amorphous SiO2 with 4.1 × 10¹⁴ OH groups/cm², reaction O-H* + O-As(NMe2)2* → (O)2As(NMe2)* + HNMe2 (later ligand exchange; following O-H* + As(NMe2)3 → O-As(NMe2)2* + HNMe2; the grafted As is bonded to one O of the surface), slab area 1.45 nm² per cell
functional: HSE06-D3(BJ)//r2SCAN+rVV10 with a CCSD(T) cluster correction
remark: r2SCAN+rVV10 missed its lab check on barriers; a lower path may exist; one patch of a glass that a learned potential made; the saddle covers only part of the step
energy barrier: 1.13 eV
reverse activation energy relative to the adsorbed products: 0.77 eV